formula, symmetry, system, theory, remark, result
Na₆AsPS₈, "P4̄, no. 81", -, GGA-PBEsol, -, mean electron mass 0.58 electron masses
tantalum vanadium carbide TaVC₂, "P4/mmm, no. 123", "(110) facet, 4.3 Å thick film", GGA-PBEsol, -, mean distance to the nearest neighbour 2.057 Å; distance between the film's outermost nuclei 2.181 Å; shortest distance between two atoms 2.009 Å
ordered GaP₀.₅Sb₀.₅, "P4̄m2, no. 115", -, PBE+D3(BJ), -, volume 24.4 Å³ per atom
HgCd₂S₂Se, "P3m1, no. 156", "(112̄0) facet, 8.4 Å thick film", r²SCAN+D3(BJ), doubtful: it includes the strain energy of another functional's geometry, surface energy 0.45 J/m²